AlGa3As4 (space group P3m1), uniaxial strain ∥ [0001]: +0.75%
functional: MACE-MPA-0+D3(BJ) (machine-learned potential)
strain energy: 0.569 meV per atom
σ_uniaxial (tensile > 0): 1.048 GPa